At the r²SCAN+U level, MnBPO$_{6}$H$_{2}$ [P3$_{1}$21, No. 152] shows an electron density-of-states effective mass of 0.35 mₑ, an effective density of states in the conduction band at 300 K of 5.3e+18 cm^-3, a spacing of the two lowest conduction bands in the spin channel of the CBM of 0.50 eV, an energy separation to the opposite-spin conduction band minimum of 0.10 eV, a m$_{h}$ of 39 mₑ and a density-of-states mass m$_{d}$* for holes of 11 mₑ.